r2SCAN+rVV10 predicts that a surface Mo atom (bonded to O and 10 Mo, and to Cl of the adsorbate; 1.1 Å below the adsorbate-free surface's top heavy atom; one of 2 alike) beside reacted AlCl3 (split into AlCl2 (on O) and Cl (on Mo)) on O-covered Mo(110) (0.50 ML, threefold sites, 2×1) (coverage 0.89 per nm²) (remark: other products may be lower) has a length of the Mo–O bond of 2.07 Å, a min. Mo-Mo bond distance of 2.61 Å, a longest Mo-Mo bond distance of 3.23 Å and a Mo(surface)-Cl(adsorbate) bond distance of 2.64 Å.